Calculated properties

amorphous indium-zinc oxide (1:1 In:Zn), O atom (bonded to 3 In and 1 Zn; 2.79 Å from the defect) at an O vacancy holding one H (charge +1; as H on metal; the missing O was bonded to 3 In; nearest metals In at 1.9 Å, In at 2.3 Å, In at 2.6 Å, Zn at 3.3 Å and Zn at 3.3 Å); r²SCAN (remark: such values missed their lab check; a learned potential made the glass; includes a lasting rearrangement of the glass); ¹⁷O C_Q -1.92 MHz; asymmetry parameter η of the electric field gradient tensor 0.79
polar Pca2₁ phase of ZrO<sub>2</sub> with 3.12 cat.% La and 3.12 cat.% V, zero stress, single Zr<sub>30</sub>LaVO<sub>64</sub> SQS, single domain, axis 1 ∥ long axis, axis 3 ∥ P (fluorite reference); r²SCAN (remark: not checked against measurements); stiffness matrix element C44 77 GPa; stiffness matrix element C55 62 GPa; stiffness matrix element C66 99 GPa